DFT results

Calculations on hexagonal TiNi<sub>2</sub>Ge (P6<sub>3</sub>/mmc) with r²SCAN yield an interband part of Im ε(ω) at a photon energy of 3 eV of 24 and an interband part of Im ε(ω) at a photon energy of 5 eV of 9.2. With r²SCAN, we obtain for orthorhombic Ta<sub>3</sub>NpO<sub>10</sub> (Fddd) an effective electron mass in the a direction of 29 m_0. Calculations on the 99Ru Mössbauer parameters of orthorhombic Pt<sub>5</sub>RuHf<sub>2</sub> (Pbam) with r²SCAN yield a Ru isomer shift relative to Ru metal of -0.33 mm/s, an eQV_zz(Ru) of -0.22 mm/s, a zz component of the Ru electric-field-gradient tensor in its principal axis system of -2.82 ×10²¹ V/m² and an EFG asymmetry (Ru) of 0.09. With r²SCAN, we obtain for tetragonal Sn<sub>2</sub>PdSrGe (I4mm) an unscreened Drude plasma energy of 4.24 eV, a lowest of the three principal unscreened plasma energies of 3.69 eV, a lowest volume plasmon energy E<sub>p</sub> of 12.66 eV, a total solar absorptance of an opaque surface of 40 %, a visible light transmittance of a 10 nm film of 19 % and a spectral width of the indefinite-permittivity range of 0.00 eV. With r2SCAN+U shifted to the HSE06 gap, we obtain for trigonal MoNpCrO<sub>6</sub> (P-31c) a RI (long-wavelength limit) of 2.70, a high-frequency dielectric constant of 7.31, a n at 589 nm of 2.92, a zero-frequency electronic birefringence Δn(0) of 0.237, an optical birefringence at 589 nm of 0.479 and a direct absorption onset at α = 1 μm⁻¹ of 1.67 eV. Calculations on rhombohedral ScAgSeS (R3m) with r²SCAN yield a K/G of 3.38, a speed of longitudinal sound waves of 4.43 km/s, a shear-wave speed c<sub>s</sub> of 2.04 km/s, an average speed of sound of 2.30 km/s, a Debye temperature T<sub>D</sub> of 243 K and a minimum lattice thermal conductivity κ<sub>min</sub> of 0.60 W/mK. With r²SCAN, we obtain for PdPtCuIn (Pmmm) a reflectance (λ = 450 nm) of 54 %, a reflectance (λ = 550 nm) of 59 %, a reflectance (λ = 633 nm) of 61 % and a reflectance (λ = 650 nm) of 62 %. With r2SCAN+rVV10, we obtain for tetragonal In<sub>2</sub>KRbTe<sub>4</sub> (I422) an occupation n_5p per In atom of 1.7, an occupation n_5s per Te atom of 1.7, a normalized first moment of the occupied Te 5s projected density of states about the VBM of -10.18 eV, an occupation n_5p per Te atom of 4.6 and a normalized first moment of the occupied Te 5p projected density of states about the VBM of -1.49 eV. With r²SCAN, we obtain for tetragonal GaCr<sub>4</sub> (I4/m) an elastic stiffness constant C<sub>11</sub> of 249 GPa, an elastic stiffness constant C<sub>12</sub> of 11.4 GPa, an elastic stiffness constant C<sub>13</sub> of 45.8 GPa, an elastic stiffness constant C<sub>33</sub> of 259 GPa, an elastic stiffness constant C<sub>44</sub> of 133 GPa and an elastic stiffness constant C<sub>66</sub> of 97.6 GPa. Calculations on hexagonal CrAlCe<sub>3</sub>S<sub>7</sub> (P6<sub>3</sub>) with r²SCAN yield a mean Bader charge on cerium atoms of 1.91 e, a mean Bader charge on aluminum atoms of 2.35 e, a mean Bader charge on chromium atoms of 1.20 e and a mean Bader charge on sulfur atoms of -1.33 e. Calculations on orthorhombic Ti<sub>2</sub>CaO<sub>5</sub> (Pbam) with r²SCAN yield a m<sub>e</sub>* along c of 0.91 m_0, an effective electron mass in the a direction of 13 m_0 and an electron effective mass along b of 15 m_0. With r2SCAN+rVV10, we obtain for triclinic (H<sub>3</sub>O)C<sub>2</sub>O<sub>2</sub>Cl<sub>3</sub>·5H<sub>2</sub>O (P-1) a mean Bader charge on carbon atoms of 1.12 e, a mean Bader charge on hydrogen atoms of 0.65 e, a mean Bader charge on oxygen atoms of -1.27 e and a mean Bader charge on chlorine atoms of -0.17 e. Calculations on cubic NpCeTl<sub>2</sub>O<sub>6</sub> (Fm-3m) with r2SCAN shifted to the HSE06 gap yield a direct-transition absorption coefficient α(589 nm) of 0.00 per μm and a maximum theoretical PV efficiency for a 0.5-micrometer-thick absorber (direct absorption only) of 8.3 %. Calculations on τ-manganese aluminum with r²SCAN yield a Mn–Al nearest-neighbor distance of 2.66 Å. Calculations on Ti6CuZn (P4/mmm) with r²SCAN yield an absolute value of eQV_zz/h at the zinc nucleus of 0.320 MHz and a highest NQR transition frequency for Zn of 0.095 MHz. With r²SCAN, we obtain for orthorhombic Rh<sub>5</sub>Ge<sub>2</sub>As (Pbam) a DOS at E<sub>F</sub> of 0.40 per eV per atom.